* Ge dangling bond back-bonded to three Ge atoms near the SiO2/Ge(001) interface, 0.7 Å into the Ge from interface 1, total charge 0, reaction: Ge• + NH3 → Ge-NH2 + H: DFT-r2SCAN (remark: one path at one site in one model; the released atom ends up bonded, not free; the bonds that change differ from those named; the end differs between HSE06 and r2SCAN; not checked against measurements) reverse barrier 0.91 eV